Computed values

Al1 Pt1 Ru1 Zn1 in #216, (110) surface, 12.7 Å thick layer / r²SCAN (remark: doubtful) / density of states N(E) averaged over approximately E_F ± 0.2 eV 0.470 states/eV per atom
Cl1 F1 O3 Te2 in #1 / r2SCAN+D3(BJ) (remark: doubtful: the cell and its end members may not have kept one structure) / mixing energy relative to Te2O3F2 and Te2O3Cl2 in the P-1 structure 17.10 meV per atom